First-principles data

When an isolated sheet of 1T-Se<sub>2</sub>Sn (No. 164) (4-layer slab) is calculated with r2SCAN+rVV10, the ionization potential is 6.18 eV.
When a (11-20)-oriented surface of CuPt-ordered In<sub>0.5</sub>Ga<sub>0.5</sub>P (No. 160) (6.1-Å-thick slab) is calculated with PBE, the ionization potential is 5.31 eV.
When a (010)-oriented surface of PbTe (No. 194) (15.5-Å-thick slab) is calculated with optB86b-vdW, the ionization potential is 4.85 eV. When PbTe (Fm-3m) is measured, the ionisation energy is 4.9 eV (photoemission threshold).
We ran r2SCAN on a (11-20)-oriented surface of ordered Cd<sub>0.5</sub>Hg<sub>0.5</sub>Te (No. 156) (6.9-Å-thick slab) and found that its ionization potential is 5.52 eV.
We ran PBEsol on the (110) surface of Sc2InN3 (I4/mmm) (9.1 Å film) and found that its ionization potential is 4.13 eV.
When a (100)-oriented surface of AgAs<sub>2</sub>CuS<sub>2</sub> (No. 31) (5.8-Å-thick slab) is calculated with LDA, the ionization potential is 5.18 eV.
We ran LDA on an isolated sheet of AuI (No. 138) (3-layer slab) and found that its ionization potential is 4.94 eV.
We ran LDA on a (010)-oriented surface of Ge<sub>2</sub>SeSnTe<sub>2</sub> (No. 8) (4.2-Å-thick slab) and found that its ionization potential is 4.61 eV.
We ran HSE06 on a sheet of In4Te2SeS (Cm) (2 layers) (remark: doubtful) and found that its ionization potential is 5.40 eV.
We ran PBEsol on a (10-10)-oriented surface of hexagonal SeZn (6.9-Å-thick slab) and found that its ionization potential is 5.68 eV. Measurements on SeZn (F-43m) find an ionisation energy of 6.7 eV (approximate value).
When a sheet of Bi2Sb2SeTe5 is calculated with r2SCAN+D3(BJ) (remark: doubtful), the ionization potential is 5.33 eV.
We ran PBEsol on the (11-20) surface of wurtzite InN (P63mc) (3.6 Å film) and found that its ionization potential is 5.54 eV.